Within r2SCAN, CuZn4Ga (space group I4/mcm) is found to have a worst-axis ρ_0λ of 12.8 ×10⁻¹⁶ Ω m².